With DD-RSH-CAM, we obtain for the Fe_Al defect in cubic ordered In0.75Al0.25As [P-43m] (an ordered alloy) (remark: spin-orbit coupling matters here, and is left out; less sure for a partly filled d or f shell; this method missed its lab check) an acceptor ionization energy (0/-) of 0.43 eV and a (0/-) defect level below the bottom of the conduction band of 0.72 eV.

With hybrid DFT (HSE06), we obtain for the B_i defect in zircon-type hafnium silicate (remark: a lower state may be missing; the host's gap may be too narrow; this method missed its lab check) a (3+/+) defect level above the top of the valence band of 4.44 eV, a (3+/+) defect level below the bottom of the conduction band of 2.78 eV, a (+/-) defect level above the top of the valence band of 5.22 eV and a (+/-) defect level below the bottom of the conduction band of 2.00 eV.

Calculations on V_N-Ge_Si in beta-silicon nitride (on the N site with 3 Si neighbours at a mean 1.73 Å, net spin 1 μB at charge 0 and 0 μB at charge -1, in a metastable form at charge -1) with DD-r2SCAN yield an acceptor ionization energy (0/-) of 3.64 eV and a (0/-) defect level below the bottom of the conduction band of 3.31 eV.

With DD-r2SCAN, we obtain for interstitial Ru in alpha-Al2O3 [R-3c] (net spin 1 μB at charge +3 and 0 μB at charge +2, in a metastable form at charge +3) a (3+/2+) defect level above the top of the valence band of 2.76 eV and a (3+/2+) defect level below the bottom of the conduction band of 7.39 eV.

Calculations on Hf on Te's site in free-standing monolayer 2H-MoTe2 with r2SCAN+rVV10 + spin-orbit coupling (remark: such values missed their lab check) yield a (+/0) defect level above the top of the valence band of -0.12 eV, a donor ionization energy (+/0) of 1.16 eV and an ε(+1/0) − E_vac of -5.07 eV.

Calculations on low-density a-InGaZnO4 (5.24 g/cm³) with interstitial O (at a site where it rests at charge 0 as a peroxide ion, with O bonded to In at 2.14 Å, In at 2.15 Å, and O bonded to Zn at 2.04 Å, In at 2.28 Å) with DFT (r2SCAN) (remark: a learned potential made the glass; not checked against measurements, and a related check on crystals missed; one site in one model; includes a lasting rearrangement of the glass) yield a (0/2-) defect level above the top of the valence band of 0.33 eV.

Calculations on the V_N defect in w-aluminum nitride (net spin 1 μB at charge +2 and 0 μB at charge +1) with DD-r2SCAN yield a (2+/+) defect level above the top of the valence band of 1.54 eV and a (2+/+) defect level below the bottom of the conduction band of 5.11 eV.

With r2SCAN+rVV10, we obtain for O on B's site beside a vacancy of N in free-standing monolayer h-BN (remark: the same atoms are lower as another defect; such values missed their lab check) a (+/0) defect level above the top of the valence band of -0.25 eV, an ε(+1/0) − E_vac of -6.29 eV, an acceptor ionization energy (0/-) of 4.31 eV and an ε(0/-1) − E_vac of -1.73 eV.

With hybrid DFT (HSE06), we obtain for Se on O's site in monoclinic HfO2 [P21/c] (on the O site with 4 Hf neighbours at a mean 2.20 Å, net spin 0 μB at charge +4 and 1 μB at charge +3, in a metastable form at charge +3) (remark: it has rearranged away from the named sites; one charge is never the lowest (negative U)) a (4+/3+) defect level above the top of the valence band of 2.62 eV and a (4+/3+) defect level below the bottom of the conduction band of 3.10 eV.

With dielectric-dependent range-separated hybrid r2SCAN, we obtain for P on Se's site in free-standing monolayer 1T-ZrSe2 (remark: such values missed their lab check) a (+/-) defect level above the top of the valence band of 0.49 eV, a (+/-) defect level below the bottom of the conduction band of 1.33 eV and an ε(+1/-1) − E_vac of -6.00 eV.

Calculations on an added Y atom in a-SiN:H (H content 20 at.%) (mean over cells' lowest sites) with DD-PBE0 on r2SCAN geometries (remark: not checked against measurements; the glass is a bond-switching model) yield a (3+/+) defect level above the top of the valence band of 2.25 eV.

Calculations on Al-for-Mo substitution in a freestanding 2H-phase MoS2 monolayer with rev-vdW-DF2 (remark: such values missed their lab check) yield a (-/2-) defect level above the top of the valence band of 1.86 eV, a (-/2-) defect level below the bottom of the conduction band of -0.13 eV and an ε(-1/-2) − E_vac of -4.30 eV.

Calculations on the C_O defect in β-gallium oxide [C2/m] (on the O site with 3 Ga neighbours at a mean 1.91 Å, net spin 0 μB at charge +4 and 1 μB at charge +3, in a metastable form at charge +4) with DD-r2SCAN (remark: it has rearranged away from the named sites; one charge is never the lowest (negative U); an unsure charge correction) yield a (4+/3+) defect level above the top of the valence band of 2.86 eV and a (4+/3+) defect level below the bottom of the conduction band of 2.68 eV.

With r2SCAN+rVV10 with HSE06 band edges + a hydrogenic model with r2SCAN's band mass, we obtain for the K_i defect in 2H-tungsten disulfide [P6_3/mmc] (remark: a lower state may be missing) a (+/0) defect level above the top of the valence band of 1.50 eV and a donor ionization energy (+/0) of 0.08 eV.

Calculations on the Ge_i defect in diamond-cubic germanium [Fd-3m] (in its lowest form at each charge) with DFT (r2SCAN) yield a (2+/0) defect level above the top of the valence band of 0.13 eV, a pressure coefficient of ε(+2/0) − EV of -3 meV/GPa and a d[EC − ε(+2/0)]/dP of 50 meV/GPa.

Calculations on Zn_Si-Bi_Si in diamond cubic silicon (net spin 1 μB at charge 0 and 0 μB at charge -1) with hybrid DFT (HSE06) yield an acceptor ionization energy (0/-) of 0.29 eV and a (0/-) defect level below the bottom of the conduction band of 0.85 eV.